First-principles data

DFT-PBEsol predicts that monoclinic Cs₂CaMg₂S₄ (space group C2/m, monoclinic) has a static dielectric constant of 9.3. EV93 gives orthorhombic SrCaSn₂O₆ (space group Amm2, orthorhombic) (remark: doubtful) a hole mass (harmonic mean over directions) of 3.268 m_e.